[r2SCAN] (In2O3)0.183(SnO2)0.367(GeO2)0.296(SiO2)0.154 glass (remark: a learned potential made the glass): low-frequency dielectric constant = 12.2
[HSE06] amorphous Si17As11Sb10Te45.9S16.1 (remark: a learned potential made the glass): calculated electronic band gap ignoring tail states = 1.75 eV
[r2SCAN with HSE06's shift] (HfO2)0.587(TiO2)0.326(Ta2O5)0.087 glass (remark: a learned potential made the glass): calculated Tauc band gap = 4.41 eV, refractive index (633 nm) = 2.189
[r2SCAN with HSE06's shift] (Nb2O5)0.305(ZrO2)0.582(Al2O3)0.064(Ta2O5)0.05 glass (remark: a learned potential made the glass): calculated Tauc band gap = 4.35 eV, refractive index (633 nm) = 2.157
[r2SCAN] Si0.54La0.18Zr0.15Al0.13O1.08N0.51 glass (remark: a learned potential made the glass): low-frequency dielectric constant = 12.1
[r2SCAN+rVV10] (SnO2)0.447(In2O3)0.176(ZrO2)0.294(WO3)0.082 glass (remark: a learned potential made the glass): volumetric mass density = 6.454 g/cm3, Young's modulus = 114 GPa, mean cation coordination number = 5.96, bond length (mean) = 2.101 Å, per-atom formation energy = -2.28 eV atom⁻¹
[r2SCAN+rVV10] (HfO2)0.462(ZrO2)0.382(Ta2O5)0.156 glass (remark: a learned potential made the glass): volumetric mass density = 7.806 g/cm3, Young's modulus = 134 GPa, mean cation coordination number = 6.35, bond length (mean) = 2.085 Å, per-atom formation energy = -3.50 eV atom⁻¹
[r2SCAN+rVV10] Hf0.62Si0.38O0.8N0.8 glass (remark: a learned potential made the glass): volumetric mass density = 7.362 g/cm3, Young's modulus = 144 GPa, mean cation coordination number = 5.11, bond length (mean) = 2.005 Å, per-atom formation energy = -2.38 eV atom⁻¹